MgAu₅Ga(001) slab in P4/mmm, #123, top layer Ga, then 2 Au by DFT-r2SCAN => work function 4.4 eV